Crystal, Space group, System, Theory, Remark, Result
"Si(100)-(2×1):H, one H per surface dimer atom", -, "reaction Si-H* + Si(nPr)Cl3 → Si-Si(nPr)Cl2* + HCl (ligand exchange on a hydrogen-ended surface), lateral cell area of 1.18 nm²", transition-state theory on rev-vdW-DF2//r2SCAN+rVV10, not checked against measurements; another reaction may be faster, log10(k/s⁻¹) from the adsorbed state at 300 °C -2.1; log10(k/s⁻¹) from the adsorbed state at 400 °C 0.1
the gas-phase dissociation SnFBr3 → SnFBr2 + Br, -, -, r2SCAN-D4//ωB97X-D3(BJ), not checked against measurements, bond dissociation energy at 0 K 2.94 eV
reaction Ru(MeCp)2(g) + 12 O2(g) → Ru(s) + 12 CO2(g) + 7 H2(g), -, -, RPBE//rev-vdW-DF2, "this method missed its lab check, putting depositions too far uphill", "electronic reaction energy ΔE_r -46.75 eV; ΔG_rxn (200 °C, each gas at 1 bar) -50.79 eV; ΔG_rxn (300 °C, each gas at 1 bar) -51.45 eV; ΔG_rxn (400 °C, each gas at 1 bar) -52.13 eV"
oxygen vacancy (V_O) in amorphous indium gallium zinc oxide with In:Ga:Zn = 2:1:1, -, "mean over 4 sites with 1 In + 1 Ga + 1 Zn around the O site, Fermi level at the conduction band minimum, against ½O2", hybrid DFT (HSE06), "a learned potential made the glass; not checked against measurements; some of its traps are shallow in r2SCAN, and may ionise in a larger cell", "defect formation energy, q = 0 3.30 eV"
polar orthorhombic Hf0.5Zr0.5O2 containing Si on 3.12% of cation sites and uncompensated V_O on 1.56% of O sites, -, "cell and ions relaxed to zero stress, single Zr16Hf15SiO63 SQS cell", DFT-PBEsol, not checked against measurements, "mean static k value at fixed strain 24.3; one third of the trace of the optical dielectric tensor 5.46; low-frequency dielectric constant along [100], the long axis, at constant strain 21.6; clamped static relative permittivity along b 26.3; static dielectric constant along the polar c axis at fixed strain 25.1"
gas-phase reaction ZnF2 + H2O → ZnF(OH) + HF, -, -, ωB97M(2)//PBE0-D3(BJ), not checked against measurements, enthalpy of reaction at 298 K 22.5 kJ mol⁻¹
polar Pca2₁ phase of HfO2 with 6.25 cat.% In and compensating vacancies on 1.56% of O sites, -, "(001) film, ε_xx = ε_yy = +2%, single SQS cell (Hf30In2O63)", r2SCAN+rVV10, -, cell volume divided by the number of cation sites 34.24 Å3; mean polar displacement of the anions from their fluorite sites 0.250 Å; mean in-plane stress (tensile positive) 8.5 GPa
OH-terminated a-WO3 (4.1 OH/nm²) as a model for tungsten native oxide, -, "tris(acetylacetonato)ruthenium adsorbed, A = 1.46 nm², P = 10 Pa", transition-state theory on r2SCAN+rVV10, not checked against measurements; one patch of a glass that a learned potential made, "log10(θ) at adsorption-desorption equilibrium for the intact molecule, 250 °C, reactions ignored -2.4"
α-quartz O2Si, "P3_221, no. 154", "oxygen-site vacancy, charge -1, spin 1/2, about C1 symmetry, nucleus: O with 2 Si at 1.60 to 1.70 Å, 3.8 Å from the atom with the most spin", hybrid DFT (HSE06), "a lower, rearranged state exists", l = 1 component of the spin population in the atom's PAW sphere 0.052 electrons
unsupported (011) nanosheet comprising 8 cationic layers of orthorhombic Pca21-HfO2, -, "polar axis [001], coverage of 3 H2O per 37 Å² on each face, with 1 H⁺ per 37 Å² shifted from the positive face to the negative face", r2SCAN+rVV10, not checked against measurements, "surface energy γ (mean of both faces, relative to the crystal and free H2O at 0 K) -0.1 J/m^2; excess energy over the bulk monoclinic (P21/c) polymorph and free H2O molecules at 0 K 17.7 meV per cation; energy of the parent bulk crystal relative to the bulk monoclinic (P21/c) phase 44.8 meV per cation"
GeSe2 in the amorphous state, -, "reaction Se-Se + HF → Se-F + H-Se of one molecule with one Se-Se bond, at one 2.36 Å bond picked as typical, with the attacked Se bonded to 1 Se and 1 Ge, and the leaving Se to 1 Ge and 1 Se at an angle of 98° to the bond", r2SCAN+rVV10, this method missed its lab check on reaction energies; a learned potential made the glass; the attacked bond doesn't fully break, ΔE_r with respect to the isolated gas molecule and the empty glass host (exothermic if < 0) 1.08 eV
(0001)-oriented α-Al2O3 with its surface hydroxylated to 15.3 bridging OH per nm², -, "surface O atom (bonded to H and 2 Al, and to Al of the adsorbate; 0.1 Å above the adsorbate-free surface's top heavy atom; one of 2 alike) beside the adsorbed product of the step O-H* + AlCl3 → O-AlCl2* + HCl, θ = 0.73 nm⁻²", r2SCAN ΔSCF on r2SCAN+rVV10 geometries, "its lab check passed, but had no case like this; the product may have lower forms", "O 1s binding energy (referenced to the vacuum level of the adsorbate-free surface, calibrated to one measured line) 536.60 eV; O 1s binding energy shift relative to the substrate peak 2.36 eV; initial-state contribution to the substrate-referenced oxygen 1s binding-energy shift 1.75 eV; final-state term of ΔE_B(O 1s) relative to the substrate peak 0.61 eV"